| crystal | symmetry | system | functional | remark | result |
|---|---|---|---|---|---|
| gas-phase reaction HfCpCl3 + Si(OH)(CH3)(OSiH3)2 → Hf(OSi(CH3)(OSiH3)2)Cl3 + CpH | - | second reactant: a molecular model of a silanol beside a methyl; surface modeled: a low-k organosilicate | transition-state theory with Eckart tunneling on PBE0-D3(BJ)//ωB97X-D3(BJ) | not checked against measurements; another of the model's groups binds in the highest saddle, which may lie too low | log₁₀ of the second-order rate constant (cm³ molecule⁻¹ s⁻¹) in the infinite-pressure limit at 100 °C -24.6; log₁₀ of the second-order rate constant (cm³ molecule⁻¹ s⁻¹) in the infinite-pressure limit at 200 °C -23.3; log₁₀ of the second-order rate constant (cm³ molecule⁻¹ s⁻¹) in the infinite-pressure limit at 300 °C -22.4; log₁₀ of the second-order rate constant (cm³ molecule⁻¹ s⁻¹) in the infinite-pressure limit at 400 °C -21.8 |
| beta-gallium(III) oxide | - | Va_Ga center, charge +2, spin 3/2, on the Ga site with 4 O at a mean 1.84 Å, about C1 symmetry, nucleus: O with 1 O at 1.31 Å and 2 Ga at 2.01 to 2.22 Å, 5.48 Å from the atom with the most spin | DD-PBE0 on HSE06 geometries | a lower, rearranged state exists; the state is in doubt; the ground state is unsure | ¹⁷O Fermi contact term -12.5 MHz; b(¹⁷O) in A∥ = a + 2b -20.9 MHz; ¹⁷O quadrupolar coupling constant CQ -13.7 MHz; spin density integrated over the atom's Voronoi cell 0.344 electrons |
| wurtzite AlN with Ti on 8.33% of the cation sites and C on 8.33% of the anion sites | - | stress-free, one quasi-random Al44Ti4C4N44 cell | DFT-LDA | - | static relative permittivity εr normal to c at constant strain 9.01; ε33^S (static) 11.39 |
| (30-31) twinning boundary in the WC-type phase of WC | - | - | r2SCAN meta-GGA | not checked against measurements | W_sep 4.58 J/m² |
| Ir(CH2CHCH2)(CH2CCH2) adsorbed on Ir(211) | - | - | rev-vdW-DF2 | - | minimum Ir(ads)-Ir(surf) bond distance 2.65 Å; nearest surface Ir distance from adsorbate C 2.01 Å; C–H bond distance in the adsorbate 1.16 Å; longest Ir-C bond length in the adsorbate 2.22 Å; longest C–C bond in the adsorbed species 1.49 Å |
| gaseous V(O)H3⁻ | - | doublet, anion of: trihydridooxovanadium | ωB97X-D3(BJ) | - | Hirshfeld spin population per H atom 0.01 |
| amorphous InGaZnO_x (In/Ga/Zn molar ratio 1/3/6) | - | Ga atom (bonded to 4 O at 1.81 to 1.90 Å), defect-free, melt-quenched sample 1 | r2SCAN with semicore states | such values missed their lab check; a learned potential made the glass | C_Q(⁷¹Ga) -20.7 MHz |
| AlMe2Cl adsorbed on amorphous SiO2 with 2.1 OSiMe3 and 2.1 OH per nm² | - | adsorbed as the whole molecule, 0.69 per square nanometre | r2SCAN+rVV10 | distant slab atoms move, so it may depend on the cell's size; one small patch, and a learned potential made the glass; the surface is metastable, as it has a lower form | minimum Al-O distance between adsorbate Al and surface O 1.95 Å; largest Δr(Al–Cl) upon adsorption 0.073 Å; largest Δr(Al–C) upon adsorption 0.019 Å |
| isolated neutral Br–Te atom pair | - | classical trajectories on the repulsive branch of the lowest potential curve found, at the stated c.m. energy | scalar-relativistic PBE0 | not checked against measurements | transport cross-section σtr at E = 100 eV 5.22 Å²; transport cross-section σtr at E = 300 eV 3.24 Å²; transport cross-section σtr at E = 1000 eV 1.79 Å²; transport cross-section σtr at E = 3000 eV 0.933 Å² |
| isolated neutral W–Pb atom pair | - | putative electronic ground state | scalar-relativistic r2SCAN | - | highest occupied molecular orbital energy at a separation of 0.45 Å -3.50 eV; highest occupied molecular orbital energy at a separation of 0.5 Å -4.57 eV; highest occupied molecular orbital energy at a separation of 0.6 Å -4.76 eV; highest occupied molecular orbital energy at a separation of 0.7 Å -5.40 eV; highest occupied molecular orbital energy at a separation of 0.8 Å -5.22 eV; highest occupied molecular orbital energy at a separation of 0.9 Å -5.07 eV |
| near-interface N dangling bond back-bonded to two Si and one Ga for Si3N4 on polar GaN faces | - | 1.1 Å into the amorphous Si3N4 from interface 1, the Ga face, (0001), of GaN against Si3N4, total charge 0, reaction: N-H + H′2 → N-H′ + HH′ | RPBE | one path at one site in one model; not checked against measurements | Ea (forward) 2.89 eV; reverse activation energy 2.89 eV; reaction energy (negative = exothermic) 0.00 eV |
| Sb single atom on pristine 1T-phase TiS2 monolayer, free-standing | - | at the relaxed adatom position | r2SCAN+rVV10 | - | QB(Sb) 1.27 e; shortest Sb-S distance 2.44 Å; shortest Sb-Ti distance 3.10 Å |
| WCl4(ads) on W(110) | - | - | rev-vdW-DF2 | - | minimum W(ads)-W(surf) bond distance 2.59 Å; nearest surface W distance from adsorbate Cl 2.55 Å; longest W-Cl bond length in the adsorbate 2.59 Å |
| gaseous InH3(PMe3) | - | name: trihydrido(trimethylphosphine)indium | B2GP-PLYP-D3(BJ)//ωB97X-D3(BJ) | not checked against measurements; the ion is at best metastable; a dipole-bound anion wouldn't show in this basis | adiabatic electron affinity (anion is a weakly bound complex of fragments) -0.21 eV |
| gaseous RuF2Cl2 | - | name: dichlorodifluororuthenium | ωB97M-V without VV10//ωB97X-D3(BJ) | a ground state's spin is unsure | permanent dipole moment 1.22 D |
| scandium trialuminide | Pm-3m | self-supporting film (orientation (110), thickness 0.72 nm), 5 atomic planes, Al termination on each side, ordered O adsorption on the top surface at 4.2 atoms nm⁻², [001] transport at 300 K, from projections onto atom-centered spheres | r2SCAN meta-GGA | - | ballistic conductance fraction on the O adatoms 4.4 %; relative contribution of atomic layer 1 from the top (aluminum) to the ballistic conductance 8.1 %; G_layer/G_total (ballistic, layer 2 from the top, Al/Sc) 27.6 %; relative contribution of atomic layer 3 from the top (aluminum) to the ballistic conductance 7.7 %; G_layer/G_total (ballistic, layer 4 from the top, Al/Sc) 40.6 %; relative contribution of atomic layer 5 from the top (aluminum) to the ballistic conductance 11.5 % |
| zeta-niobium(V) oxide | - | Zn_i center | DD-RSH-CAM | a lower state may be missing; a further charge may be stable; this method missed its lab check | max. stable charge state q 2 e; lower limit of the stable charge states 0.00 e |
| the aqueous cleavage of the Si-O bond of SiF2-O in the ring SiF2O(SiH2O) (a cluster model of strained SiO2) by F⁻ | - | 3 further explicit waters, etchant at 1 mol/L, associative path | PBE0-D3(BJ)/SMD//B3LYP-D4 | this method missed its lab check; rough, as its top isn't a saddle | Gibbs free energy barrier at 25 °C (largest rise from the reactants or any preceding minimum) 39.9 kJ mol⁻¹; log10 of the per-bond transition state theory rate in s⁻¹ at 25 °C in 1 M etchant 5.8 |
| amorphous Al2O3 surface with an OH density of 7.2 nm⁻² | - | reaction O-H* + MoCp2H2 → O-MoH2(C5H5)* + CpH (MoCp2H2 = bis(cyclopentadienyl)dihydridomolybdenum) at a full inhibitor layer of acetic acid (bound by AcOH + OH* → C2H3O2* + H2O; 5.4 per nm²), less one molecule per cell,, simulation cell cross-section 1.11 nm² | HSE06-D3(BJ)//r2SCAN+rVV10 | not checked against measurements; one patch of a glass that a learned potential made; the reference layer relaxed to a lower form; the slab has a lower form | final-state energy with products adsorbed, relative to reactants at infinite separation 2.41 eV |
| Rh2Si | Pnma | (101) facet, outer planes as cut: Rh/Rh/Rh/Si at depths of 0.0/0.2/0.4/0.7 Å, number 2 by rising energy of 2 such terminations, which differ deeper down, axes: 5.5 × 3.9 × 7.4 Å | optB88-vdW//rev-vdW-DF2 | not checked against measurements | workfunction 5.00 eV |
| reaction Cu(P(CH3)3)Cp(g) → Cu(s) + P(CH3)3(g) + 5/2 C2H2(g) | - | - | optB88-vdW//rev-vdW-DF2 | this method missed its lab check, putting depositions too far uphill | reaction energy without zero-point or thermal corrections 4.72 eV; ΔG_rxn (200 °C, each gas at 1 bar) 2.60 eV; ΔG_rxn (300 °C, each gas at 1 bar) 2.21 eV; ΔG_rxn (400 °C, each gas at 1 bar) 1.82 eV |
| electron-impact ion-pair formation from gas-phase MoO2ClBr giving MoO2Cl⁺ and Br⁻ | - | - | ωB97M-V//ωB97X-D3(BJ) | not checked against measurements | thermochemical threshold Eth(0 K) 9.60 eV |
| W native oxide, modeled as a-WO3 with 4.1 OH/nm² | - | reaction SiMe2(NMe2)2 → SiMe2(NMe2)* + NMe2* (SiMe2(NMe2)2 = bis(dimethylamino)dimethylsilane), simulation cell cross-section 1.46 nm² | ωB97M-V//r2SCAN+rVV10 | r2SCAN+rVV10 missed its lab check on barriers; one patch of a glass that a learned potential made | activation energy from the adsorbed state 0.77 eV; transition-state level, with the zero of energy at the separated reactants -0.52 eV |
| In2PtBa | Cmcm | DFT-r2SCAN optimised structure, a0 < c0 < b0 | HSE06 + Boltzmann transport with a constant mean free path | not checked against measurements | transverse Lorentz-force magnetoresistance Δρ/ρ (mean over three axes, B × MFP = 100 T nm) 1.4 %; transverse Lorentz-force magnetoresistance Δρ/ρ (mean over three axes, B × MFP = 1000 T nm) 36 %; ordinary (orbital) longitudinal magnetoresistance averaged over three axes at a field–mean-free-path product of 100 T nm 0.47 %; ordinary (orbital) longitudinal magnetoresistance averaged over three axes at a field–mean-free-path product of 1000 T nm 12 % |
| 3C-silicon carbide | F-43m | Rh_Si center | DD-RSH-CAM | - | nearest-neighbour distance dNN of Rh (neighbour: C), charge +1 1.96 Å; displacement of Rh from the lattice site in charge state +1 0.01 Å; nearest-neighbour distance dNN of Rh (neighbour: C), charge 0 1.99 Å; displacement of Rh from the lattice site in charge state 0 0.01 Å; nearest-neighbour distance dNN of Rh (neighbour: C), charge -1 2.02 Å; displacement of Rh from the lattice site in charge state -1 0.01 Å |
| amorphous MoO3 with an OH density of 4.1 nm⁻², as a model of native Mo oxide | - | reaction O-H* + Hf(OiPr)4 → O-Hf(OiPr)3* + iPrOH (Hf(OiPr)4 = tetraisopropoxohafnium), simulation cell cross-section 1.46 nm² | rev-vdW-DF2//r2SCAN+rVV10 | not checked against measurements; one patch of a glass that a learned potential made | final-state energy with products adsorbed, relative to reactants at infinite separation -1.69 eV; reaction energy to the fully separated products, referenced to the separated reactants -0.91 eV; E_des of the gaseous product 0.79 eV |
| β-silicon nitride | P63/m | O_i center, charge 0, Cs symmetry, atom: the defect's O, with 1 N and 1 Si as neighbours | r2SCAN meta-GGA | - | highest single-atom vibrational wavenumber with all other atoms frozen 642 cm⁻¹; Einstein-oscillator wavenumber ν̃_E for one atom vibrating along its second-stiffest axis in an otherwise rigid lattice 492 cm⁻¹; lowest principal Einstein frequency of the atom with the rest of the lattice held fixed 314 cm⁻¹ |
| amorphous InGaZnO_x (In/Ga/Zn molar ratio 1/1/4) | - | O atom (bonded to 1 Ga and 3 Zn; 2.94 Å from the defect) at an O vacancy holding two H (charge +2; as one H on metal and a hydroxyl; the missing O was bonded to 2 Ga and 1 Zn; nearest metals Ga at 1.8 Å, Zn at 1.9 Å, Ga at 2.0 Å, Ga at 3.2 Å and Ga at 3.4 Å) | r2SCAN meta-GGA | not checked against measurements; a learned potential made the glass; without the cell's charged background, about 0.2 eV higher per unit of positive charge; with the core hole its sign may differ | initial-state contribution to the O 1s binding energy shift from the average over O atoms in the defect-free film 0.62 eV; O 1s binding energy shift in the initial-state approximation, relative to the same atom without the defect 0.33 eV |
| non-polar orthorhombic (Pbcn) HfO2 with Si on 3.12% of the cation sites | - | stress-free, one quasi-random Hf31SiO64 cell | r2SCAN meta-GGA | not checked against measurements | energy above the polar orthorhombic phase (Pca2_1) 4.8 meV per formula unit |
| hafnia | - | recoil event initiated on the oxygen sublattice, monoclinic baddeleyite structure, axes a < b < c, β = 99°, bonded to 4 Hf, 192-atom cell at 0 K, kicked about 3° off the line of one of its bonds, towards that neighbour, 3° from pointing at a bonded neighbour, 53° from the c axis, on a line that passes 0.1 Å from the Hf atom 2.1 Å ahead, one trajectory after a recoil of 35.7 eV | r2SCAN molecular dynamics | the pseudopotentials are a few % off in the closest collision | instantaneous KE of the primary recoil (t = 27.86 fs) 10.69 eV; instantaneous KE of the primary recoil (t = 41.82 fs) 4.92 eV; instantaneous KE of the primary recoil (t = 62.64 fs) 1.13 eV; instantaneous KE of the primary recoil (t = 93.02 fs) 0.83 eV; instantaneous KE of the primary recoil (t = 140.23 fs) 0.38 eV; instantaneous KE of the primary recoil (t = 207.71 fs) 0.27 eV |
| (001)-oriented polar orthorhombic Hf0.5Zr0.5O2 (space group Pca2_1) between short-circuited (110)-oriented molybdenum electrodes | - | 8 cation planes thick, ordered alloy, bcc Mo strained to fit the film, abrupt single-domain model, polarization counted from cubic fluorite, with W in place of all the outermost cations and 1 O added for each outermost cation at its top interface, at the bottom electrode | RPBE on r2SCAN+rVV10 geometries | the same calculation in r2SCAN+rVV10 missed its lab check; includes any change in the interface's bonding | Φn(P away from electrode) − Φn(P toward electrode) 0.18 eV |
| amorphous-phase InGaZnO4 | - | O atom (neighbours Zn at 1.95 Å (which has 4 O), Zn at 1.99 Å (5 O), Zn at 2.07 Å (4 O), In at 2.08 Å (5 O)), quenched structure 5, no defects, broadening of 1 eV, energy axis shifted so the ZnO peak matches experiment | r2SCAN with a full core hole | such values missed their lab check; a learned potential made the glass | O K-edge absorption onset at a cross section of 0.25 Mb 531.88 eV; normalized first moment of the O K-edge XAS spectrum over 528–548 eV 538.59 eV; energy position of peak 1 of 3 in the O K-edge X-ray absorption near-edge structure 534.5 eV; O K-edge photoabsorption peak location (no. 2 of 3) 538.0 eV; E_peak (O K-edge absorption, peak 3 of 3) 541.9 eV |